First-principles data

Task: estimate the HSE06-D3(BJ)//r²SCAN+rVV10 result for the reaction Hf(OH)* + 3 F* → Hf vacancy + HfF3(OH)(g) at a top Hf atom (originally bonded to 6 F) on (100) HfF4 (1.52 nm² supercell) (remark: not checked against measurements).
Answer: etch product desorption energy 3.53 eV